Simulation summary

Q: What does r²SCAN give for a Ge atom occupying an Al lattice site (8-fold site) in Ir$_{5}$ZnAl$_{4}$ [P4/mmm] (1-in-16 replacement)?
A: The density of states within about 0.4 eV of the Fermi energy is 0.201 states/eV per atom.

Task: estimate the HSEsol result for the (100) surface of Rb2CaCl2I2 [I4/mmm] (10.6 Å film).
Answer: electron affinity 1.53 eV

Task: estimate the GGA-PBEsol result for IrZn$_{8}$ [I4/mmm].
Answer: cell volume per atom 13.7 Å³ per atom

Task: estimate the LDA result for a (110) film of Zr$_{3}$AlN (~10 Å thick).
Answer: density of states within about 0.2 eV of the Fermi energy 0.872 states/eV per atom

Task: estimate the LDA result for Co$_{3}$AgCu$_{3}$ (11-20) [R3m] (3.8 Å thin film).
Answer: total magnetic moment per atom 0.77 μB per atom

Q: What does r²SCAN give for Hf$_{5}$Rh$_{4}$Cu (110) [P4/mmm] (9.2 Å thin film)?
A: The density of states within about 0.2 eV of the Fermi energy is 0.617 states/eV per atom.

Q: What does HISS give for LaCrS$_{3}$ (001) [Pnma] (13.0 Å thin film)?
A: The total magnetic moment per atom is 0.60 μB per atom.

Task: estimate the vdW-DF3-opt1 result for IrPtSi [F-43m].
Answer: density of states within about 0.4 eV of the Fermi energy 0.320 states/eV per atom

Q: What does MS-PBEl give for the (001) surface of BaCuSn2 [Cmcm] (4.6 Å film) (remark: doubtful: it includes the strain energy of another functional's geometry)?
A: The surface energy is 0.64 J/m2.

Q: What does GGA-PBEsol give for BaRu$_{2}$O$_{6}$ (11-20) [P-31m] (10.6 Å thin film)?
A: The density of states within about 0.2 eV of the Fermi energy is 0.539 states/eV per atom.

Q: What does GGA-PBEsol give for a neutral native In interstitial in CuIn [I4/m] (calculated in a cell of 24 atoms)?
A: The density of states within about 0.4 eV of the Fermi energy is 0.354 states/eV per atom.

Q: What does HISS give for the (001) surface of Ti8In [I4/mmm] (5.9 Å film)?
A: The computed E$_{g}$ is 0.00 eV.

Task: estimate the GGA-PBEsol result for an Au atom occupying a Zn lattice site in ordered Cd$_{0.75}$Zn$_{0.25}$O [Pmn2$_{1}$] (1-in-4 replacement).
Answer: substitutional energy 4.27 eV

Task: estimate the r²SCAN result for Cr substituting for Co in FeCo2InN [P2/m] (1 in 12).
Answer: density of states within about 0.4 eV of the Fermi energy 0.489 states/eV per atom, spin polarisation near the Fermi level -49.66 %, total spin magnetic moment of the cell 28.21 μ_B and highest spin magnetic moment among all atomic sites 2.558 μ_B

Q: What does GGA-PBEsol give for a neutral S-on-Se antisite defect (next to 3 Hg and 1 Zn) in HgZn$_{2}$SSe$_{2}$ [P3m1] (vs. pure elements, 24 atoms/cell)?
A: The defect formation enthalpy ΔH$_{f}$ is -0.22 eV.

Q: What does MS0 give for a neutral Al vacancy (4-fold site) in MgZnAl4O8 [R3m] (56-atom cell, from the pure elements) (remark: doubtful: it includes the strain energy of another functional's geometry)?
A: The defect formation enthalpy ΔH$_{f}$ is 9.82 eV.

Task: estimate the MACE-MPA-0 (machine-learned potential) result for Co$_{5}$Ga$_{4}$Ge [P4/mmm].
Answer: enthalpy of formation -0.25 eV/atom

Task: estimate the rev-vdW-DF2 result for Pt$_{2}$Sn$_{2}$MoWS$_{12}$ [C2].
Answer: mixing energy relative to PtSnMoS$_{6}$ and PtSnWS$_{6}$ in the P312 structure -0.496 meV atom⁻¹

Task: estimate the r²SCAN+rVV10 result for Mn$_{2}$ZnGa (110) [Fm-3m] (8.3 Å thin film) (remark: doubtful).
Answer: spin polarisation near the Fermi level -32.93 %

Q: What does PET-MAD-S 1.6 (machine-learned potential) give for a neutral vacancy on the Mo sublattice in TaNbMoP$_{3}$ [Cm] (vs. pure elements, 36 atoms/cell)?
A: The defect formation enthalpy ΔH$_{f}$ is 2.00 eV.

Task: estimate the r²SCAN result for FeRh2Al8 [Immm] (remark: not the ground state).
Answer: density of states within about 0.4 eV of the Fermi energy 0.221 states/eV per atom, spin polarisation near the Fermi level 24.92 % and highest spin magnetic moment among all atomic sites 1.741 μ_B

Q: What does HSE06 give for a neutral O vacancy in Ba7Bi3O2 [I4/mmm] (24-atom cell, from the pure elements) (remark: doubtful: it includes the strain energy of another functional's geometry)?
A: The defect formation enthalpy ΔH$_{f}$ is 6.21 eV.

Task: estimate the HSE06 result for a Cd atom occupying an Al lattice site in BiAlB$_{2}$O$_{6}$ [C2] (1-in-4 replacement).
Answer: computed largest E$_{g}$ near the Fermi energy 4.482 eV, computed energy gap between occupied and unoccupied states 0.706 eV, total spin magnetic moment of the cell 1 μ_B and highest spin magnetic moment among all atomic sites 0.235 μ_B

Q: What does r²SCAN+SOC give for PdTeSe (010) [P2$_{1}$/m] (11.7 Å thin film)?
A: The computed E$_{g}$ is 0.00 eV.

Q: What does PET-OMat-S (machine-learned potential) give for LaRh$_{4}$Sn$_{6}$ [I-42m]?
A: The cell volume per atom is 22.0 Å³ per atom.

Task: estimate the HSE06 result for PdCu$_{4}$Zn$_{5}$ (110) [P4/mmm] (4.2 Å thin film).
Answer: computed E$_{g}$ 0.00 eV

Task: estimate the GGA-PBEsol result for TaSi$_{2}$C$_{3}$ [Cm].
Answer: density of states within about 0.4 eV of the Fermi energy 0.272 states/eV per atom

Q: What does HSE06 give for Mg$_{4}$La$_{4}$BiSb$_{3}$O$_{2}$ [Amm2]?
A: The computed E$_{g}$ is 0.00 eV.

Task: estimate the mTASK result for a neutral S vacancy (site 4 of 10) in Hf3ZrTaS10 [P3m1] (45-atom cell).
Answer: density of states within about 0.4 eV of the Fermi energy 0.160 states/eV per atom

Task: estimate the r²SCAN result for neutral interstitial C in Mg$_{6}$Ir [Cmcm] (42-atom supercell, Ir-rich conditions).
Answer: defect formation enthalpy ΔH$_{f}$ 1.16 eV

Task: estimate the GGA-PBEsol result for a Mg atom occupying an In lattice site (6-fold site) in Pt$_{2}$In$_{3}$ [P-3m1] (1-in-18 replacement) (remark: doubtful).
Answer: substitutional energy -0.78 eV

Q: What does HSE12 give for Cu$_{2}$Ag$_{4}$Au$_{2}$Al [Cm]?
A: The density of states within about 0.4 eV of the Fermi energy is 0.229 states/eV per atom and the mixing energy relative to Ag$_{4}$Au$_{4}$Al and Cu$_{4}$Ag$_{4}$Al in the Cm structure is -15.91 meV atom⁻¹.